Computed values

Formula  Symmetry  Functional  Result
NaLiPb<sub>2</sub>S<sub>3</sub>  Cm  rVV10  mean electron mass 0.38 electron masses
Ba5Bi2OSe  P4/mmm  DFT-r2SCAN  energy of formation -1.82 eV per atom